DFT results

Mo in place of one Si atom 4.5 Å below the Si-terminated hexagonal MoSi2(10-11) surface; BEEF-vdW on rescaled rev-vdW-DF2 geometries (remark: the same calculation in rev-vdW-DF2 missed its lab check on pure metals); substitution energy (Mo taken from solid Mo, Si returned to solid Si): 2.30 eV
Ag-doped Rh(110) (one substitutional dopant, site 5.2 Å below the surface); BEEF-vdW on rescaled rev-vdW-DF2 geometries (remark: the same calculation in rev-vdW-DF2 missed its lab check on pure metals); substitution energy (Ag taken from solid Ag, Rh returned to solid Rh): 1.09 eV
Si-terminated C54-TiSi2(111) surface with one Si atom at 0.6 Å depth replaced by Pd, axes chosen so that a < b < c; r2SCAN+rVV10 on rescaled rev-vdW-DF2 geometries (remark: the same calculation in rev-vdW-DF2 missed its lab check on pure metals; the clean surface is partly reconstructed; metastable, as a structure with a displaced host atom lies lower); substitution energy (Pd taken from solid Pd, Si returned to solid Si): 0.57 eV; segregation energy (from the like site 4.4 Å deep, negative if this site is favored): -0.17 eV
S substituting for one Ir atom 0.7 Å beneath the stepped Ir(211) surface, S does not stay on-site when relaxed; RPBE on rescaled rev-vdW-DF2 geometries (remark: the same calculation in rev-vdW-DF2 missed its lab check on pure metals; metastable, as the impurity lies lower away from the site); substitution energy (S taken from gaseous H2S minus H2, Ir returned to solid Ir): 0.13 eV; segregation energy (from the like site 4.6 Å deep, negative if this site is favored): -2.80 eV